Simulation summary

Compound & Space group & Case & Method & Remark & Result \\
\hline
Cr3Si-type Nb3Pt & - & - & PBEsol+DMFT & - & largest persistent d-electron local moment in the paramagnet 0.184 Bohr magnetons; largest unscreened (instantaneous) d-shell local moment 1.738 Bohr magnetons \\
monoclinic YAgSnTe3 (100) & P21/m, monoclinic & 8.5 Å film & HSE & - & theoretical lowest direct bandgap 1.054 eV \\
CaCuP2 & - & slab model of the (100) surface, about 10 Å thick (on the ordered crystal's own axes), with Sr for the outermost Ca & HSEsol & doubtful & DOS within ~0.2 eV of EF 0.257 states/eV per atom \\
tetragonal RhPdZnAl (110) & P4mm, tetragonal & 10.7 Å film & HSE & doubtful: it includes the strain energy of another functional's geometry & surface energy 1.64 J/m^2 \\
trigonal MoRhCo2 (11-20) & P3m1, trigonal & 4.0 Å film & SOGGA & - & E_vac − EF 4.33 eV \\
tetragonal La4In2O (100) & I4/mmm, tetragonal & 12.2 Å film & HSE03 & doubtful: it includes the strain energy of another functional's geometry & surface energy 0.87 J/m^2 \\
monoclinic BaPtAuBi2 & P21/m, monoclinic & - & PET-OMAD-S (machine-learned potential) & without LO-TO splitting & highest optical phonon frequency at Γ 135 cm⁻¹ \\
triclinic HMnCl3 & P-1, triclinic & freestanding sheet, 1 layer & HSE & not the ground state & EA 2.75 eV \\
tetragonal Ag3CuAl3 (110) & I4mm, tetragonal & 4.2 Å film & r2SCAN+rVV10 & doubtful & DOS within ~0.2 eV of EF 0.285 states/eV per atom \\
orthorhombic TaAu5 & Amm2, orthorhombic & zirconium-for-tantalum substitution (ZrTa), 1 in 6 & WC & - & DOS within ~0.4 eV of EF 0.502 states/eV per atom \\
orthorhombic Al2Se2Te & Immm, orthorhombic & - & LDA & - & theoretical VBM–CBM gap 0.00 eV \\
CaSb & P63/mmc & (10-10) surface, 12.3 Å film & HISS & doubtful: it includes the strain energy of another functional's geometry & surface energy 0.47 J/m^2 \\
tetragonal ScRhAu2 (100) & I4/mmm, tetragonal & 3.9 Å film & r²SCAN & - & average nearest-neighbor distance 2.639 Å; extent of the slab's atomic coordinates along the surface normal 2.100 Å; minimum nearest-neighbour distance 2.492 Å \\
tetragonal ordered TiIn0.8Al0.2 (101) & P4/mmm, tetragonal & 8.7 Å film & r²SCAN & - & E_vac − EF 3.67 eV \\
NaBaHfNbO6 & F-43m & W substituting for Nb, 1 in 4 & r²SCAN & doubtful & substitutional energy 2.85 eV \\
triclinic Hf2S2SeTe & P1, triclinic & - & r2SCAN-L & - & DOS within ~0.4 eV of EF 0.149 states/eV per atom \\